Computed values

We ran PBEsol on the neutral S vacancy (V_S) in LaPSY [R3m] (52-atom cell, chemical potentials of the pure elements) and found that its defect formation enthalpy ΔH_f is 4.72 eV.
We ran LDA on a neutral N interstitial in MgZr2In [I4/mmm] (32-atom cell, from the pure elements) (remark: doubtful: it includes the strain energy of another functional's geometry) and found that its defect formation enthalpy ΔH_f is -3.24 eV.
When a neutral Al vacancy (10-fold site) in LaFe4Al8 [I4/mmm] (26-atom cell, from the pure elements) is calculated with PBEsol, the defect formation enthalpy ΔH_f is 2.71 eV.
We ran PBEsol on a neutral Y vacancy in YB [Cmcm] (36-atom cell, B-rich) and found that its defect formation enthalpy ΔH_f is 2.11 eV.